Simulation summary

formula  symmetry  functional  directionally averaged hole effective mass (harmonic mean) [m0]
BaAg2SnS4  I222  r²SCAN  0.462